- polar o-ZrO₂ with 6.25% of the cations replaced by Ti, (111) film biaxially strained by -1%, one Zr₃₀Ti₂O₆₄ SQS, P reversal in 32 f.u., lowest path found, path unconstrained: LDA (remark: not checked against measurements) ferroelectric switching barrier 30.1 meV per formula unit
- polar Pca2₁ ZrO₂ with cation-site fractions of 6.25% In and 6.25% Nb, stress-free, one SQS (Zr₂₈In₂Nb₂O₆₄), homogeneous switching, polar layers become spacers and spacers become polar: r²SCAN+rVV10 (remark: not checked against measurements; another path to the same state is lower) ferroelectric switching barrier 87.8 meV per formula unit
- polar o-ZrO₂ with 9.38% of the cations replaced by Ti, fully relaxed, one Zr₂₉Ti₃O₆₄ SQS, uniform shift-across (SA) switching path through Pbcm, O passing through the cation planes: LDA (remark: not checked against measurements) ferroelectric switching barrier 111.3 meV per formula unit, reaction energy of polarization switching, E_final − E_initial, without dopant rearrangement 0.3 meV per formula unit, half of the polarisation reversal 2P_s along the c-axis 68.1 μC cm⁻²
- polar orthorhombic (Pca21) ZrO₂ with Al on 6.25% of the cation sites and compensating vacancies on 1.56% of the O sites, (001) film biaxially strained by -3%, one Zr₃₀Al₂O₆₃ SQS, P reversal in 32 f.u., lowest path found, path unconstrained: PBEsol (remark: not checked against measurements) ferroelectric switching barrier 28.8 meV per formula unit
- HfO₂ (Pca2₁), (011) film, -1% biaxial strain, homogeneous switching with exchange of the polar and spacer layers: r²SCAN+rVV10 (remark: not checked against measurements) ferroelectric switching barrier 83.1 meV per formula unit, half of the polarisation reversal 2P_s along the c-axis 56.1 μC cm⁻², out-of-plane spontaneous polarization 40.0 μC cm⁻²
- polar o-Hf₀.₅Zr₀.₅O₂ with 12.5% of the cations replaced by Ce, fully relaxed, one Hf₁₄Zr₁₄Ce₄O₆₄ SQS, uniform shift-across (SA) switching path through Pbcm, O passing through the cation planes: LDA (remark: not checked against measurements) ferroelectric switching barrier 146.7 meV per formula unit, reaction energy of polarization switching, E_final − E_initial, without dopant rearrangement 0.1 meV per formula unit, half of the polarisation reversal 2P_s along the c-axis 71.4 μC cm⁻²
- polar orthorhombic (Pca21) ZrO2 with Y on 12.5% of the cation sites and compensating vacancies on 3.12% of the O sites, with the dopants filling adjacent cation planes in turn, normal to the polar phase's a axis, stress-free, Zr28Y4O62 cell, uniform polarization reversal with oxygen crossing the cation planes, through Pbcm: HSE06 on r²SCAN+rVV10 geometries (remark: not checked against measurements; the polar phase is strongly distorted; includes an atom's hop to another site) ferroelectric switching barrier 171.5 meV per formula unit
- HfO₂ with tantalum on 12.5% of its cation sites and charge-compensating vacancies on 3.12% of its cation sites, in the polar orthorhombic Pca2_1 phase, fully relaxed, one Hf₂₇Ta₄O₆₄ SQS, uniform shift-across (SA) switching path through Pbcm, O passing through the cation planes: PBEsol (remark: not checked against measurements) ferroelectric switching barrier 161.0 meV per formula unit, reaction energy of polarization switching, E_final − E_initial, without dopant rearrangement -2.7 meV per formula unit, half of the polarisation reversal 2P_s along the c-axis 67.6 μC cm⁻²